Simulation summary

Ir2RhCo4Ni (space group P4/mmm), neutral Rh-on-Ni antisite, 32-atom cell / DFT (r2SCAN) / mean density of states in a window of roughly ±0.4 eV centred on E_F: 0.963 states/eV per atom / spin polarization near E_F: -41.75 % / total spin magnetic moment of the cell: 46.41 μB / largest local spin magnetic moment μ_spin: 2.170 μB
Ba₄BiTeO (space group P2₁/m, #11), neutral bismuth vacancy (V_Bi), simulation box of 28 atoms / GAM / mean density of states in a window of roughly ±0.4 eV centred on E_F: 0.753 states/eV per atom